DFT results

Calculations on monoclinic C4Hf3Mo2N2Ti (C2, monoclinic) with DFT-PBEsol (remark: doubtful: the cell and its end members may not have kept one structure) yield a mixing energy relative to Hf2MoC2N and Ti2MoC2N in the Imm2 structure of 4.310 meV per atom.